{"formula": "Zr₂Fe₂Ga", "sg": "P4/mbm", "xc": "r2SCAN", "remark": "metallic, and in good metals electrons carry most of the heat", "bulk modulus divided by modulus of rigidity": 2.64, "speed of sound (longitudinal) [km/s]": 4.89, "shear wave velocity [km/s]": 2.45, "average sound velocity [km/s]": 2.75, "θD [K]": 320, "κ_min [W/m-K]": 0.83}
{"formula": "C₁₃H₁₁BrN₂O₃S", "sg": "P2₁", "xc": "r²SCAN+rVV10", "N 2p orbital occupancy per atom": 3.8, "N 2p-band center vs. VBM (occupied states) [eV]": -4.81, "S 3p orbital occupancy per atom": 1.5, "S 3p-band center vs. VBM (occupied states) [eV]": -7.53, "Br 4p orbital occupancy per atom": 5.0, "Br 4p-band center vs. VBM (occupied states) [eV]": -2.77}